Within PBEsol, Al2FeGa4Y2 (#139) is found to have a volumetric mass density of 5.953 g/cm^3, an average nearest-neighbor distance ⟨dNN⟩ of 2.525 Å, an a-axis length of 6.091 Å, a unit-cell parameter c of 8.519 Å, a mean bond length at the Ga site for 5-fold coordination of 2.642 Å and a mean bond length at the Al site for 5-fold coordination of 2.630 Å. Within PBEsol, the (010) surface of Mg2CdHgSe4 (Cm) (4.3 Å film) is found to have a calculated Eg of 2.16 eV. Within r2SCAN+SOC, the (10-10) facet of Au5Cu (#189) (12.7 Å thick film) is found to have a DOS near EF (about ±0.2 eV) of 0.272 states/eV per atom. Within r2SCAN+rVV10+SOC, Al6CuRh5 (#71) is found to have a calculated Eg of 0.00 eV.